Computed values

Na2Li2Ca4SbAsP2 [Pm]
functional: DFT-HSE06
mean distance from As to its 8 nearest neighbours: 2.944 Å
mean distance from Sb to its 8 nearest neighbours: 3.017 Å